First-principles data

Task: estimate the LDA (VWN) result for a (001)-oriented slab of Pt4NiCu4 (approximately 7 Å thick, indexed in the ordered unit cell, with Au on the outermost Cu sites) (remark: doubtful).
Answer: electronic DOS in a window of about ±0.2 eV centered on the Fermi energy 0.990 states/eV per atom

Task: estimate the r²SCAN result for MnSn4Te5 [I4].
Answer: formation energy per atom -0.30 eV per atom

Q: What does r²SCAN give for Cs2PdTeO6 [P-3m1]?
A: The formation energy per atom is -1.30 eV per atom.

Q: What does r²SCAN give for Cs2IrCl4IBr [I4mm]?
A: The formation energy per atom is -1.36 eV per atom.

Task: estimate the SG4 result for the (001) surface of Nb3WMo2 [Imma] (6.8 Å film) (remark: doubtful: it includes the strain energy of another functional's geometry).
Answer: E_surf 3.14 J m⁻²

Q: What does r²SCAN give for Ba3EuH4Cl4 [I4mm]?
A: The formation energy per atom is -1.83 eV per atom.

Q: What does PET-OMat-S (machine-learned potential) give for YInSe2 [R3m]?
A: The volume per atom is 29.1 Å³ per atom.

Q: What does HSE06 give for a neutral Se vacancy (next to 3 Sb) in a sheet of InSbSSe2 (35-atom cell)?
A: The calculated largest gap near E_F is 1.222 eV and the calculated E_LUMO − E_HOMO is 1.222 eV.